Computed values

the Ta-W-Mo compound TaWMo6 (Pm) (+1% biaxial strain in the (001) plane) was studied in PBEsol, where its calculated bandgap energy equals 0.00 eV.

Within PBE0@PBE, a sheet of Pb3SO6 is found to have a calculated minimum direct band gap of 4.547 eV.

the gallium indium oxide GaIn3O6 (Pm) (+3% uniaxial strain along [100], other dimensions held) was studied in HSE06@PBE, where its calculated minimum direct band gap equals 2.389 eV.

the cadmium tantalum vanadium oxide CdTaVO6 (P-1) was studied in PBEsol0, where its calculated minimum direct band gap equals 4.476 eV.

Within r2SCAN, lead zirconate titanate 50/50 (I4mm) (remark: doubtful) is found to have a lattice constant c of 8.365 Å.

the tantalum niobium phosphide TaNb2P3 (Cm) was studied in r2SCAN, where its average nearest-neighbor distance at the 6-coordinate P site equals 2.539 Å.

Within PBEsol, the titanium aluminum nitride Ti4AlN3 (P63/mmc) (+1% biaxial strain in the (0001) plane) is found to have an a of 2.994 Å, a lattice constant c of 23.12 Å, a mass per unit volume of 4.821 g/cm³, an average nearest-neighbor distance of 2.173 Å, a shortest Ti–neighbor distance in the first coordination shell of 2.058 Å and a first-shell Ti bond distance (max.) of 2.127 Å. In experiments on unstrained Ti4AlN3 (P63/mmc), the density is 4.76 g/cm³ (theoretical density from lattice parameters). In experiments on unstrained Ti4AlN3 (hexagonal, P63/mmc), a = 2.988 Å.

Within PBEsol, HfZrSiGe (Pm) (+1% biaxial strain in the (001) plane) is found to have an atomic volume of 17.7 Å^3/atom.